tetragonal Ru2GeSn (P4/mmm), neutral Sn vacancy (V_Sn), 32-atom simulation cell
functional: r²SCAN
largest displacement of a host atom: 0.168 Å

monoclinic Ba8Au2AgP (P2/m), neutral N interstitial (N_i), 24-atom simulation cell
functional: GGA-PBEsol
largest displacement of a host atom: 0.767 Å